Calculated properties

CaFeO3 in Pnma | r2SCAN+U | shear modulus: 86 GPa | elastic modulus: 221 GPa
Au2Ti4N3 (gold titanium nitride) in #164 | r2SCAN meta-GGA | shear modulus: 85 GPa | elastic modulus: 224 GPa
NiZnSi in Pnma | r2SCAN meta-GGA | shear modulus: 58 GPa | elastic modulus: 152 GPa
Cs3Ga2AlTe6 (cesium gallium aluminum telluride) in #15 | r2SCAN+rVV10 | shear modulus: 6 GPa | elastic modulus: 17 GPa
Sr4Zr4O11 (strontium zirconium oxide) in #6 | r2SCAN meta-GGA | shear modulus: 80 GPa | elastic modulus: 202 GPa
Cu2Ge2WSe4S4 in #111 | r2SCAN meta-GGA | shear modulus: 14 GPa | elastic modulus: 35 GPa
RbSnGeSiP3 in #87 | r2SCAN+rVV10 | shear modulus: 11 GPa | elastic modulus: 27 GPa
intermetallic CaPt3 in #221 | r2SCAN meta-GGA | shear modulus: 63 GPa | elastic modulus: 168 GPa
Hf16AgC12S8 in R-3m | r2SCAN meta-GGA | shear modulus: 38 GPa | elastic modulus: 99 GPa
CaYZn4 in Imm2 | r2SCAN meta-GGA | shear modulus: 35 GPa | elastic modulus: 88 GPa
CrSi (chromium silicide) in #129 | r2SCAN meta-GGA | shear modulus: 157 GPa | elastic modulus: 384 GPa [experimental value: CrSi (P213): Young's modulus = 269.78 GPa]
Mg2SnSiP4 in Pc | r2SCAN+rVV10 | shear modulus: 32 GPa | elastic modulus: 84 GPa
Zn4O(AsO4)2 in P21/c | r2SCAN meta-GGA | shear modulus: 40 GPa | elastic modulus: 107 GPa
Zr3Ni3InSb2 in Imm2 | r2SCAN meta-GGA | shear modulus: 75 GPa | elastic modulus: 189 GPa
Sc2Nb3Si4 (scandium niobium silicide) in #63 | r2SCAN meta-GGA | shear modulus: 99 GPa | elastic modulus: 243 GPa
Au3GeTe4 in #121 | r2SCAN+rVV10 | shear modulus: 14 GPa | elastic modulus: 40 GPa